Compound  Space group  Case  Method  Surface energy [J/m²]
CuCN₂ (copper(II) cyanamide)  Cmcm, No. 63  (100) slab, 4.5 Å thick  PBEsol  0.5